| Compound | Symmetry | Theory | Calculated least direct gap [eV] | Density [g/cm³] | observed |
|---|---|---|---|---|---|
| K2MnCl6 | Fm-3m | HSE | 2.21 | 2.41 | density = 2.56 g/cm³ (K2PtCl6 type, powder, X-ray density) |